First-principles data

AlAg$_{2}$BO$_{4}$ [I-4] by r²SCAN => gap slope with pressure 8.2 meV/GPa, calculated gap slope with log volume -1.30 eV, calculated least direct gap slope with log volume -1.30 eV, hydrostatic bulk modulus 159 GPa